First-principles data

At the GGA-PBEsol level, Al2GeTe (I-42d) (remark: doubtful) shows an electron band mass of 0.32 m_0.
According to WC, Ba<sub>2</sub>AlTaO<sub>6</sub> (barium aluminum tantalum oxide) (Fm-3m) has an electron band mass of 0.84 m_0.
At the GGA-PBEsol level, MgZn<sub>3</sub>S<sub>2</sub>Te<sub>2</sub> (C2) shows an electron band mass of 0.14 m_0.
According to GGA-PBEsol, K<sub>2</sub>ZnO<sub>2</sub> (potassium zinc oxide) (I4/mmm) has an electron band mass of 0.60 m_0.